Computed values

## trisilylamine adsorbed on Si(110), with one H on each top Si atom, coverage 0.80 per nm², intact
r2SCAN+rVV10 results
deformation energy of the surface: 0.00 eV
deformation energy of the adsorbate: 0.01 eV
interaction energy of the deformed adsorbate and surface: -0.37 eV
nonlocal dispersion term of the adsorption energy: -0.27 eV

## wurtzite gallium nitride (space group P6$_3$mc), Li–Fe complex ($\mathrm{Li_{Ga}}$–$\mathrm{Fe_{Ga}}$), charge -2, Cs symmetry, local vibrational mode: the 5th highest of 9, mainly a stretch of N-Li, in a phonon gap
r2SCAN meta-GGA results
remark: its lab check passed, but had no case like this
isotope shift of the harmonic wavenumber (¹⁵N in place of ¹⁴N at an N 2.03 Å from the defect's Li): -7.6 cm-1